CoMgAs (Pnma), (110) face, 8.4 Å film by r2SCAN+rVV10 (remark: doubtful: it includes the strain energy of another functional's geometry) -> surface energy 1.47 J/m²
GaInAs₂ (P4̄m2), (100) face, 6.2 Å film by r2SCAN -> electron affinity 4.58 eV
CrRh3 (P63/mmc), (0001) surface, 4.2 Å film by r2SCAN (remark: doubtful) -> mean distance to the nearest neighbour 2.599 Å, distance between the film's outermost nuclei 2.104 Å, shortest distance between two atoms 2.599 Å
MgBeZnTe3 (P3m1), (11-20) surface, 8.5 Å film by HISS+SOC -> ionization potential 6.05 eV
pyrite-type lead dioxide (Pa3̄), (110) face, 5.7 Å film by HSE06 -> calculated band gap 0.95 eV [experiment: bulk PbO2 (β, P42/mnm): optical gap = 1.7 eV]
Ta₂HfGe₂ (P4/mbm), (100) face, 13.9 Å film by r2SCAN+SOC (remark: doubtful: it includes the strain energy of another functional's geometry) -> surface energy 2.36 J/m²
Ti₂ZrN₂O₃ (C2/m) by AM05 -> calculated widest gap near the Fermi level 1.893 eV, calculated gap between filled and empty levels 1.893 eV
MoCo2Al (P4/mmm) by PBEsol -> calculated band gap 0.00 eV
PtWCr₂ (Ama2) by SevenNet-0 (machine-learned potential) -> energy of formation -0.10 eV per atom
AlGa₄N₃P₂ (C2), (100) face, 7.7 Å film by HSE06 (remark: doubtful: the cells may differ in a second way, such as a distortion that only some of them made, so their differences needn't come from the stated change) -> ionization potential 5.96 eV
Ti₄HfC₂N₃ (C2/m), point defect N_C (q = 0), 30-atom cell by optPBE-vdW -> density of states within about 0.4 eV of the Fermi level 0.359 states/eV per atom
Cd5HgTe6 (P31m) by Stillinger-Weber (force field) -> shear modulus (Hill average) 18.95 GPa, Young's modulus (Hill average) 49.51 GPa, highest zone-centre vibration of the computed cell 201.3 cm⁻¹, energy of mixing from HgTe and CdTe in the P63mc structure 0.009 meV/atom, Poisson's ratio (Hill average) 0.306, longitudinal speed of sound in a polycrystal 3.300 km/s
Co₂Ir (C2/m), (100) face, 8.9 Å film by PBEsol -> density of states within about 0.2 eV of the Fermi level 1.238 states/eV per atom, spin polarisation near the Fermi level -21.41 %, largest spin moment on one atom 1.891 μB
cubic calcium metasilicate perovskite (Pm3̄m), point defect Pd_Ca, 25% Pd by PBEsol+DMFT -> largest lasting moment of a d shell in the paramagnet 1.754 μB, largest instantaneous moment of a d shell 1.812 μB
Zn₄STe₃ (P3m1) by DD-r2SCANH -> calculated widest gap near the Fermi level 1.512 eV, calculated gap between filled and empty levels 1.512 eV
Zn₃MgO₄ (I4/mmm), (100) face, 6.4 Å film by HSE06 -> surface energy 0.76 J/m²
GaPd₅Y (P4/mmm), point defect Cd_Ga, 1 in 4 by r2SCAN -> density of states within about 0.4 eV of the Fermi level 0.411 states/eV per atom
AlInTe₃ (P2₁/c) by r2SCAN+D4 -> energy of formation -0.45 eV per atom
W₆Ti (R3̄) by EAM (force field) -> bulk modulus 261 GPa
Al₄GaY₅ (P4/mmm), (101) face, 10.5 Å film by HISS (remark: doubtful: it includes the strain energy of another functional's geometry) -> surface energy 1.39 J/m²
V₂CaO₅ (Pmmn), point defect Al_V, 1 in 8 by BEEF-vdW -> calculated widest gap near the Fermi level 1.183 eV, calculated gap between filled and empty levels 0.161 eV
Al₂Au₅ (P1̄), point defect Sn_Al, 1 in 8 by MACE-MPA-0 (machine-learned potential) -> substitution energy 0.75 eV
NiSrGe₃ (I4mm), point defect Fe_Ni, 1 in 5 by r2SCAN -> lattice constant a 4.362 Å, lattice constant c 9.982 Å, mean distance from the doped site to its 5 nearest neighbours 2.336 Å, change in volume per atom -0.025 %
YFBr₂, point defect I_Br in a sheet, 1 in 18 by GAM -> ionization potential 6.89 eV
Ni₂PtCo₃Mn₂ (Cmmm) by r2SCAN -> energy of formation -0.17 eV per atom
K3VO4 (I-42m) by r2SCAN -> calculated smallest direct gap 4.201 eV
Ga₅Mn₆ (P6₃/mmc) by PBEsol+DMFT -> largest lasting moment of a d shell in the paramagnet 3.020 μB, largest instantaneous moment of a d shell 3.318 μB
Mo4SSe4Te3 (Cm), neutral Mo-on-Se antisite (site 4 of 4), 24-atom cell by rVV10 -> calculated gap between filled and empty levels 0.000 eV
CuNiYLa (F4̄3m), (110) face, 9.8 Å film by PBEsol -> work function 2.87 eV
NaBC (P63/mmc), (11-20) surface, 7.0 Å film by HSE06 -> calculated smallest direct gap 1.792 eV
Cd₅MgTe₆ (P2), point defect Zn_Cd (site 3 of 3), 1 in 10 by HSE06 (remark: doubtful: it includes the strain energy of another functional's geometry) -> substitution energy 0.03 eV
ZnK₂Te₂ (C2/c), point defect Kᵢ (q = 0), 30-atom cell, from the pure elements by r2SCAN+D3(BJ) -> defect formation energy 1.05 eV